Formula; Space group; Functional; Remark; Top optical phonon [cm⁻¹]
In2Ga2BSb5; I-4m2; DFT-PBEsol; without LO-TO splitting; 443